r2SCAN+D3(BJ) gives AlNbAs2Cl2 (P2/m) (at 4 GPa) (remark: doubtful: the k-mesh, or the interpolation on it, may be too coarse) an electronic density of states near the Fermi level (within about 0.2 eV) of 0.432 states/eV per atom. r2SCAN+rVV10 gives BiVC<sub>2</sub> (#156) an electronic density of states near the Fermi level (within about 0.2 eV) of 0.462 states/eV per atom. r2SCAN gives NiAs-type PdSb an electronic density of states near the Fermi level (within about 0.2 eV) of 0.448 states/eV per atom and a mean Fermi speed of 7.932 10⁵ m/s. PBE gives Hf<sub>2</sub>CN (#59) an electronic density of states near the Fermi level (within about 0.2 eV) of 0.193 states/eV per atom. PBEsol predicts that gamma-TiH (#131) ((001) plane strained biaxially by +3%) has an electronic density of states near the Fermi level (within about 0.2 eV) of 0.613 states/eV per atom, a mean Fermi speed of 2.523 10⁵ m/s, a strain energy per atom of 10.08 meV per atom and a direction-averaged in-plane stress σ<sub>ip</sub> (positive for tension) of 5.127 GPa. r2SCAN+D4 gives hcp Au (#194) (remark: doubtful) an electronic density of states near the Fermi level (within about 0.2 eV) of 0.290 states/eV per atom. r2SCAN+D3(BJ) predicts that TiReSe3Te (P3m1) (at 6 GPa) has an electronic density of states near the Fermi level (within about 0.2 eV) of 0.614 states/eV per atom. MS2 gives Al2AsSb (P4/mmm) an electronic density of states near the Fermi level (within about 0.2 eV) of 0.509 states/eV per atom and a mean Fermi speed of 6.372 10⁵ m/s.